| Crystal | Space group | Case | Theory | Remark | Result |
|---|---|---|---|---|---|
| alpha-quartz SiO2 | P3221 | P on Si's site next to interstitial O, net spin 1 μB at charge 0 and 0 μB at charge -1, in a metastable form at charge 0 | HISS | such values missed their lab check | classical (Franck-Condon) emission energy for radiative electron capture at charge 0 3.16 eV; Franck-Condon photoionization energy for electron release from charge -1 7.70 eV; vertical emission energy for recombination of a valence band hole with the defect in charge state -1 1.28 eV; vertical optical transition energy for hole ionization at q = 0 5.81 eV |
| isolated slab with 6 metal-atom layers built from bulk P21/c HfO$_{2}$ in the ($\bar{1}$11) orientation | - | 2 H$_{2}$O adsorbed on each surface per 44 Å² cell | r2SCAN+rVV10 | not checked against measurements | out-of-plane distance between metal-ion layers 1 and 2, numbered from each free surface and averaged over the two 3.138 Å; out-of-plane distance between metal-ion layers 2 and 3, numbered from each free surface and averaged over the two 3.141 Å; out-of-plane distance between metal-ion layers 3 and 4, numbered from each free surface and averaged over the two 3.140 Å |